First-principles data

| crystal | case | functional | remark | infrared intensity (per cell, summed over both in-plane directions) [km/mol] |
|---|---|---|---|---|
| (0001) face of beta-Si₃N₄ carrying 6.0 NH₂ sites and 6.0 NH sites per nm² | band of the bend of CH bonded to two C and Hf (mixed with the C-C stretch of CH bonded to two C and Hf; the 2nd highest in wavenumber of 5 such; 3 modes per cell) at the reacting site after the step N-H* + Hf(MeCp)2Me(OMe) → N-Hf(MeCp)2(OMe)* + CH4, 1.5 nm² cell | PBEsol | not checked against measurements; the product may have lower forms; rough, from few k-points | 9.6 |